Simulation summary

GGA-PBE predicts that the (11-20) surface of Ga2Al3As4Sb (R3m) (8.2 Å film) has an E_surf of 0.56 J/m^2.

PBE+D3 predicts that the tetragonal Ag1 Na1 O1(110) surface (I4/mmm) (film 19.9 angstroms in thickness) (remark: doubtful: it includes the strain energy of another functional's geometry) has an E_surf of 0.59 J/m^2.

GGA-PBEsol predicts that the rutile-type CrO2(100) surface (film 8.8 angstroms in thickness) has an E_surf of 1.19 J/m^2.

revPBE predicts that the tetragonal Pt1 Y1 Zn1(110) surface (I4mm) (film 9.9 angstroms in thickness) (remark: doubtful: it includes the strain energy of another functional's geometry) has an E_surf of 0.89 J/m^2.

GGA-PBE predicts that the monoclinic Al4 Ni3(001) surface (C2/m) (film 13.6 angstroms in thickness) (remark: doubtful: it includes the strain energy of another functional's geometry) has an E_surf of 1.41 J/m^2.

PET-OMat-S (machine-learned potential) gives the (0001) surface of MgCuO3 (R-3) (18.2 Å film) an E_surf of 0.72 J/m^2.

GGA-PBE gives the orthorhombic Au1 Pd1 Sn8(010) surface (C222) (film 11.8 angstroms in thickness) an E_surf of 0.32 J/m^2.

GGA-PBEsol gives the orthorhombic Al6 Ni1 Pt2 Ru3(010) surface (Cmmm) (film 12.8 angstroms in thickness) an E_surf of 1.96 J/m^2.

GGA-PBE gives the alpha-cristobalite GeO2(001) surface (P41212) (film 7.3 angstroms in thickness) an E_surf of 1.36 J/m^2.

r²SCAN gives the (001) surface of Co (Fm-3m) (8.7 Å film) (remark: doubtful: it includes the strain energy of another functional's geometry) an E_surf of 2.48 J/m^2. As measured, Co (Fm-3m) has a mean surface energy of 2.282 J/m² (high temperature, near melting point).

LDA predicts that the (11-20) surface of Cd2ZnTe3 (P3m1) (9.2 Å film) (remark: doubtful: it includes the strain energy of another functional's geometry) has an E_surf of 0.40 J/m^2.

PBE+D3(BJ) predicts that the (11-20) surface of Hg2ZnS2Se (P3m1) (10.4 Å film) (remark: doubtful: it includes the strain energy of another functional's geometry) has an E_surf of 0.31 J/m^2.

MACE-MPA-0+D3(BJ) (machine-learned potential) predicts that the (010) surface of M'-YTaO4 (P2/c) (5.4 Å film) has an E_surf of 0.83 J/m^2.

LDA gives the monoclinic Ge2 Si2 Ta1 Ti1(100) surface (C2) (film 10.6 angstroms in thickness) (remark: doubtful: it includes the strain energy of another functional's geometry) an E_surf of 2.00 J/m^2.

WC gives the alpha-Zr(0001) surface (film 12.8 angstroms in thickness) (remark: doubtful: it includes the strain energy of another functional's geometry) an E_surf of 1.75 J/m^2. In experiments on Zr (α (hcp), P63/mmc), the mean surface energy is 1.9 J/m².

CHGNet 0.3.0 (machine-learned potential) predicts that the (111) surface of Ru (Fm-3m) (15.2 Å film) has an E_surf of 1.63 J/m^2.